We ran DFT-PBEsol on a neutral Se-on-Te antisite in Cd2SeTe (space group R3m) (28-atom cell, from the pure elements) and found that its defect formation energy is -0.4 eV.